Calculated properties

Formula & Symmetry & Case & Theory & Ionisation energy [eV] \\
\hline
Mg2Co3O8 & P-1 & (001) surface, ending in Mg over 4 O, from the bulk band edges & HSE & 7.7 \\
CaFe2O4-type BaLa$_{2}$O$_{4}$ & - & (001)-oriented surface, top layer O, then O and Ba, from the bulk band edges & r²SCAN & 4.8 \\
As$_{2}$Se$_{3}$ (diarsenic triselenide) & C2/m, no. 12 & (001)-oriented surface, top layer As, then Se, from the bulk band edges & r²SCAN+rVV10 & 4.9 \\
BaAgTeF & P4/nmm & (101) surface, ending in Ba over AgF, from the bulk band edges & HSE & 3.3 \\
Rb$_{3}$Mn$_{2}$Cl$_{7}$ & I4/mmm, no. 139 & (101)-oriented surface, top layer a half layer of Cl, then MnCl, Cl and Rb, from the bulk band edges & HSE & 7.2 \\
SrCu$_{2}$(BO$_{3}$)$_{2}$ (strontium copper borate) & I$\bar{4}$2m, no. 121 & (001)-oriented surface, top layer a half layer of Sr, then CuO, from the bulk band edges & r²SCAN & 3.2 \\
PBr$_{7}$ (tetrabromophosphonium tribromide) & Pnma, no. 62 & (110)-oriented surface, top layer a half layer of Br, then a half layer of Br, Br, Br, a half layer of Br, a half layer of Br and P, from the bulk band edges & r²SCAN+rVV10 & 6.5 \\
Fe$_{2}$Se$_{3}$S & Pm, no. 6 & (001)-oriented surface, top layer S, then Fe, from the bulk band edges & r²SCAN & 5.1 \\